{"compound": "rhombohedral Li3BaTcN3", "space_group": "#148", "method": "r2SCAN+SOC", "valence spin splitting [meV]": 0.00, "valence spin splitting coefficient α [eV Å]": 0.00, "conduction spin splitting [meV]": 0.00, "conduction spin splitting coefficient α [eV Å]": 0.00}
{"compound": "triclinic ScPSe3S", "space_group": "#2", "method": "r2SCAN+rVV10", "mean Bader charge (Sc) [e]": 1.81, "mean Bader charge (P) [e]": 0.73, "mean Bader charge (Se) [e]": -0.56, "mean Bader charge (S) [e]": -0.88}
{"compound": "triclinic Ta3Nb3Au", "space_group": "#2", "method": "r2SCAN", "volume [Å³ per atom]": 17.8}
{"compound": "tetragonal CaFeNiSi2", "space_group": "#119", "method": "r2SCAN", "shear modulus [GPa]": 61.3, "Young's modulus [GPa]": 152, "Poisson ratio": 0.24, "density [g/cm³]": 4.53, "hydrostatic bulk modulus [GPa]": 97.0, "universal anisotropy index": 0.26}